CsY₂CuTe₂Se₂ (P3m1)
functional: r2SCAN+rVV10
modulus of rigidity: 23 GPa
tensile modulus: 59 GPa